PET-MAD (a learned potential) run on Si jump along O-Si⁴⁺-O around site 18 (Si-O-Si bond angles of 144° and 154°) in Si(001)/SiO2 interface model A strained by +0.7% finished: energy after the jump minus energy before = 1.17 eV, migration energy barrier = 1.82 eV
PET-MAD (a learned potential, repeats: 2x2x1) run on O hopping along O-Si⁴⁺-O in amorphous SiO2, model G (around 62: Si-O-Si 130° and 134°) at +5.0% strain finished: energy after the jump minus energy before = -0.490 eV, migration energy barrier = 1.61 eV
PET-MAD (a learned potential) run on C hopping along Si⁰-Si¹⁺-O at a Si(110)/SiO2 interface, model A (entry 55: Si-Si 2.30 Å, Si-O-Si 148°) at -8.0% strain finished: energy after the jump minus energy before = 3.65 eV, migration energy barrier = 3.67 eV
PET-MAD (a learned potential) run on O hopping along Si⁰-Si¹⁺-CH2(for O) at a Si(111)/SiO2 interface, model E (entry 21: Si-Si 2.38 Å, Si-O-Si 127°) at -1.5% strain with charge +1 finished: energy after the jump minus energy before = 1.95 eV, migration energy barrier = 3.98 eV
HSE06 (VASP, on relaxed structures) run on Sb migration along Si⁴⁺-O-Si⁴⁺ in amorphous SiO2 (model A, across site 1, Si-O-Si angle 119°) finished: energy after the jump minus energy before = -0.313 eV, migration energy barrier = 0.274 eV
HSE06 (VASP, on relaxed structures, arrangements: 3, mesh: 4, test path: True) run on single B hop via Si⁰-Si²⁺-O (Si(001)/SiO2 interface, model B, entry #20, r(Si-Si) = 2.36 Å, θ(Si-O-Si) = 142°) finished: energy after the jump minus energy before = -0.559 eV, migration energy barrier = 1.15 eV
PET-MAD (a learned potential) run on O hopping along Ge(for Si³⁺)-CH2(for O)-Si⁴⁺ in amorphous SiO2 with an oxygen vacancy (across 38: Si-O-Si 148°) at +5.0% strain finished: energy after the jump minus energy before = -0.304 eV, migration energy barrier = 1.91 eV
PET-MAD (a learned potential) run on interfacial Se hop via Si³⁺-O-Si⁴⁺ ((001) Si/SiO2, model A, crossing site 12, θ(Si-O-Si) = 140°) finished: energy after the jump minus energy before = 0.0764 eV, migration energy barrier = 1.39 eV
HSE06 hybrid DFT run on N migration along the Si²⁺–Si²⁺–CH2 path (CH2 replacing O) at the Si(110)/SiO2 interface under +4.4% strain (model A, entry 71, Si–Si distance 2.34 Å, Si–O–Si angle 157°) finished: energy after the jump minus energy before = 1.02 eV, migration energy barrier = 2.91 eV
PET-MAD (a learned potential) run on interfacial O diffusion step in Si(110)/SiO2 model D (route O–Si⁴⁺–SiH2, SiH2-for-O substitution, around #1, θ(Si–O–Si) = 115° and 116°) finished: energy after the jump minus energy before = -5.90 eV, migration energy barrier = 0 eV
PET-MAD (a learned potential) run on Be diffusion hop via Si⁰–Si³⁺–O at the strained SiO2/Si(001) interface (ε = -1.5%, model B, entry 5: d(Si–Si) = 2.34 Å, ∠Si–O–Si = 137°) finished: energy after the jump minus energy before = -0.339 eV, migration energy barrier = 0.193 eV
PET-MAD (a learned potential) run on S hopping along Si¹⁺-O-Si³⁺ at a Si(001)/SiO2 interface, model B (across 31: Si-O-Si 167°) at +6.0% strain finished: energy after the jump minus energy before = 0.358 eV, migration energy barrier = 2.22 eV
PET-MAD (a learned potential) run on N migration along Si⁴⁺-O-Si⁴⁺ in amorphous SiO2 (model A, across site 1, Si-O-Si angle 119°) finished: energy after the jump minus energy before = 0.0618 eV, migration energy barrier = 0.662 eV